Simulation summary

r2SCAN+rVV10 run on hydroxylated (101) face of α-cristobalite SiO2 with 4.9 OH nm⁻² present as single silanols, band of the antisymmetric Mo-Cl stretch of Cl bonded to Mo (one mode per cell) at the reacting site after the step O-MoCl4* + H2O → O-MoCl3(OH)* + HCl (earlier: MoCl5 binds at O-H and loses Cl as HCl), 1.6 nm² cell (remark: the product may have lower forms; less sure, as it couples to atoms that were held) finished: contribution of the assigned motion to the band = 73 %
r2SCAN+rVV10 run on clean Si(001)-(2×1) surface, band of the wag of SiH2 bonded to C and Si (mixed with the rock of CH3 bonded to Si; one mode per cell) at the reacting site after the step SiH3CH3(g) → SiH2CH3* + H* (at the two atoms of one dimer (bare Si and bare Si)), 2.4 nm² cell (remark: the product may have lower forms) finished: contribution of the assigned motion to the band = 44 %
r2SCAN+rVV10 run on hydroxylated α-Al2O3(0001) with a bridging OH density of 15.3 nm⁻², band of the antisymmetric Si-Cl stretch of Cl bonded to Si (mixed with the skeletal bend at Si bonded to three Cl and O; 2 modes per cell) at the reacting site after the step O-H* + SiCl4 → O-SiCl3* + HCl, 1.4 nm² cell (remark: the product may have lower forms; less sure, as it couples to atoms that were held) finished: contribution of the assigned motion to the band = 54 %
r2SCAN+rVV10 run on hydroxylated monoclinic HfO2(-111), with 2.3 terminal OH and 2.3 bridging OH per nm², band of the bend of OH bonded to two Hf (mixed with the torsion of OH bonded to Hf; the 4th highest in wavenumber of 5 such; one mode per cell) at the reacting site after the step O-H* + HfI4 → O-HfI3* + HI, 1.3 nm² cell (remark: the product may have lower forms) finished: contribution of the assigned motion to the band = 65 %
r2SCAN+rVV10 run on Ge(100)-(2×1):H with one H bonded to each Ge of every dimer, band of the skeletal bend at N bonded to two C and Hf (mixed with the skeletal bend at Hf bonded to Ge and three N; torsion of CH3 bonded to N; one mode per cell) at the reacting site after the step Ge-H* + Hf(NMe2)4 → Ge-Hf(NMe2)3* + HNMe2, 1.3 nm² cell (remark: the product may have lower forms) finished: contribution of the assigned motion to the band = 35 %
r2SCAN+rVV10 run on clean GaN(0001)-2×2 with Ga adatoms, band of the wag of H bonded to two Ga (mixed with the bend of GaH bonded to three N; one mode per cell) at the reacting site after the step H2(g) → H* + H* (at an adatom and the nearest rest atom (bare Ga and bare Ga)), 1.0 nm² cell (remark: the product may have lower forms; less sure, as it couples to atoms that were held) finished: contribution of the assigned motion to the band = 68 %
r2SCAN+rVV10 run on β-Si3N4(0001) surface terminated with 6.0 NH2 and 6.0 NH per nm², band of the wag of NH2 bonded to Mo (mixed with the Mo-N stretch of NH2 bonded to Mo; one mode per cell) at the reacting site after the step N-MoCl4* + NH3 → N-MoCl3(NH2)* + HCl (earlier: MoCl5 binds at N-H and loses Cl as HCl; one surface proton had also moved), 1.5 nm² cell (remark: the product may have lower forms; less sure, as it couples to atoms that were held) finished: contribution of the assigned motion to the band = 72 %
r2SCAN+rVV10 run on bare (0001)-oriented Ru, band of the wag of NH2 bonded to N and Ru (one mode per cell) at the reacting site after the step N2H4 → NHNH2* + H* (N2H4 dissociates at a bond to H), 1.0 nm² cell (remark: the product may have lower forms) finished: contribution of the assigned motion to the band = 74 %